Simulation summary

According to TASK, an atomically thin sheet of hafnium tungstate (HfW$_2$O$_8$) [P$\bar{3}$m1] (2 layers) has a CBM depth below vacuum of 4.7 eV.

At the hybrid DFT (HSE06) level, a (11$\bar{2}$0)-oriented slab of GaInTe (about 8 Å thick, with Sc for the outermost In) shows a calculated band gap E$_g$ of 0.0 eV.

According to hybrid DFT (HSE06), a neutral tellurium vacancy in Y$_3$GeTe$_2$ [Immm] (30-atom cell) has an electronic DOS in a window of about ±0.4 eV centered on the Fermi energy of 0.311 states/eV per atom.

According to DFT (PBEsol), a neutral scandium-on-iridium antisite in CuIrSc$_2$ [Fm$\bar{3}$m] (32-atom cell) has an electronic DOS in a window of about ±0.4 eV centered on the Fermi energy of 0.647 states/eV per atom.

According to DFT (r2SCAN), ordered ZrTe$_{0.5}$Se$_{1.5}$ [Cm] has a K$_0$ of 42 GPa.

According to evGW0@r2SCAN, a substitutional bismuth impurity at the tin site in SnCoNa$_2$O$_4$ [P2/m] (1 in 4) has a calculated gap between the highest occupied and lowest unoccupied levels of 1.122 eV.

At the hybrid DFT (HSE06) level, Cu2CdO4 [Fd-3m] shows a calculated band gap E$_g$ of 0.0 eV.

According to DFT (PBEsol), Y2SSeH2 [P-3m1] has a volume of 15 Å³ per atom.

At the DFT (PBEsol) level, the Hg$_2$CdS$_2$Se(010) surface [Cmc2$_1$] (7.3 Å film) shows a CBM depth below vacuum of 4.7 eV.

At the MS-PBEl level, SnRh$_7$ [Fm$\bar{3}$m] shows an electronic DOS in a window of about ±0.4 eV centered on the Fermi energy of 1.010 states/eV per atom.

According to PET-MAD-S 1.6 (machine-learned potential), Zn$_3$Y$_2$ [Cmcm] has a K$_0$ of 62 GPa.

At the DFT (r2SCAN) level, a substitutional lithium impurity at the copper site in CuZr$_4$As [P4/mcc] (1 in 4) shows a substitutional energy of 1.3 eV.